At the PBEsol ΔSCF on r2SCAN+rVV10 geometries level, a C atom (bonded to H and 2 C, and to Ga of the surface) of intact adsorbed MgCp2 on bare a-InGaZnO<sub>4</sub> (surface concentration Γ = 0.86 nm⁻²) (remark: its lab check passed, but had no case like this; one small patch, and a learned potential made the glass; partly dissociated, with a bond stretched by over 18%; at best metastable, as a reacted form is lower) shows an E<sub>B</sub>(C 1s) (adsorbate-free surface E<sub>vac</sub> = 0, calibrated to one experimental line) of 289.48 eV.